First-principles data

DFT (r2SCAN) run on Pr2Rh3Ge [R-3m], (10-14) surface finished: vacuum work function = 3.09 eV
r2SCAN+rVV10 run on (001) Th₃OsTe₂ surface [C2/m, monoclinic] finished: vacuum work function = 4.48 eV
DFT (r2SCAN) run on (101) YNiZn surface [Pnma, orthorhombic], nonmagnetic calculation finished: vacuum work function = 3.14 eV
DFT (r2SCAN) run on (11-22) ThNi₄B surface [P6/mmm, hexagonal], nonmagnetic calculation finished: vacuum work function = 3.79 eV
r2SCAN+rVV10 run on (010) Sc₃S surface [Cmcm, orthorhombic] finished: vacuum work function = 3.35 eV
DFT (r2SCAN) run on Ta2N [P42/mnm], (111) surface finished: vacuum work function = 4.29 eV
DFT (r2SCAN) run on (10-14) CaHfAs₂ surface [R-3m, rhombohedral] finished: vacuum work function = 4.05 eV
DFT (r2SCAN) run on LiGdZn2Ge2 [P-3m1], (01-13) surface finished: vacuum work function = 4.03 eV
DFT (r2SCAN) run on (013) Y₂Ni₂Cu surface [Immm, orthorhombic], nonmagnetic calculation finished: vacuum work function = 3.23 eV
DFT (r2SCAN) run on (10-10) AlZr₄N₃ surface [P6₃/mmc, hexagonal] finished: vacuum work function = 3.08 eV
DFT (r2SCAN) run on (10-13) LuCu₂Ga surface [P6₃/mmc, hexagonal] finished: vacuum work function = 3.84 eV
r2SCAN+rVV10 run on β-brass (CuZn), (110) surface plane finished: vacuum work function = 4.86 eV